Computed values

When infinite-layer LaNiO2 is calculated with LDA (remark: without LO-TO splitting), the top zone-centre optical mode is 560 cm⁻¹.